Calculated properties

compound & case & theory & remark & As 3d5/2 core-level shift with respect to the substrate line [eV] \\
\hline
clean In$_{0.5}$Ga$_{0.5}$As(110) & surface As atom (bonded to 2 Ga and In, and to Ga of the adsorbate; 0.4 Å below the adsorbate-free surface's top heavy atom) beside reacted GaMe3 (split into C2H6Ga (on As) and CH3 (on Ga)), coverage 0.69 per nm² & HSE06 ΔSCF on r2SCAN+rVV10 geometries & its lab check passed, but had no case like this; the alloy is an ordered stand-in; other products may be lower & 0.21 \\